| Compound | Symmetry | System | Method | Remark | Result |
|---|---|---|---|---|---|
| ordered InSe$_{0.75}$S$_{0.25}$ | R3m | at p = 2 GPa | rVV10 | without LO-TO splitting | highest phonon wavenumber at q = 0 (without LO–TO splitting) 259 cm-1 |
| Hg$_{2}$Zn$_{3}$Se$_{4}$Te | R3m | (0001) in-plane biaxial strain of +1%, no out-of-plane cell relaxation | Hartree-Fock | - | energy relative to the unstrained structure 2.136 meV per atom; average of the two in-plane principal stresses (tension taken as positive) 1.154 GPa |
| La$_{3}$MnSb | P4mm | - | optB88-vdW | - | lowest q = 0 optical phonon frequency ν$_{opt}$ (minus sign if imaginary) -94.94 cm-1 |
| Sr2Ru4Si2AsP | Amm2 | -3% uniaxial strain along [010] | PBEsol | - | lowest q = 0 optical phonon frequency ν$_{opt}$ (minus sign if imaginary) 117.1 cm-1 |
| HfTiSe4 | P2/m | -1% biaxial strain in the (100) plane | rVV10 | - | atomic volume 23.8 A^3/atom |
| MgYIr$_{2}$Ga$_{2}$ | P-3m1 | - | PET-OMat-S (machine-learned potential) | - | single-crystal elastic constant C44 43.05 GPa; isotropic Poisson ratio (VRH) 0.313; longitudinal wave speed c$_{L}$ in a polycrystal 4.102 km s⁻¹; transverse sound velocity v$_{t}$ of the polycrystalline aggregate 2.139 km s⁻¹; θ$_{D}$ from elastic constants 272.2 K |
| Hg3Te2I2 | I213 | - | vdW-DF-cx | - | formation enthalpy -0.44 eV/atom |
| ZrSn$_{3}$O$_{8}$ | Pmmm | - | r²SCAN | - | atomic volume 12.4 A^3/atom |
| RbMgSb | P4/nmm | - | PBEsol | - | lowest q = 0 optical phonon frequency ν$_{opt}$ (minus sign if imaginary) 62.30 cm-1 |
| Co$_{3}$Cu$_{2}$Ge | Cmmm | - | PBEsol | - | longitudinal wave speed c$_{L}$ in a polycrystal 5.560 km s⁻¹; transverse sound velocity v$_{t}$ of the polycrystalline aggregate 2.741 km s⁻¹; θ$_{D}$ from elastic constants 411.1 K |
| ilmenite-type ZnGeO3 | R-3 | +3% biaxial strain in the (11-20) plane, other dimensions held | PBEsol | - | energy relative to the unstrained structure 20.37 meV per atom; average of the two in-plane principal stresses (tension taken as positive) 9.971 GPa |
| Sc$_{3}$PdGa$_{5}$ | P-62m | - | r²SCAN | - | atomic volume 17.4 A^3/atom |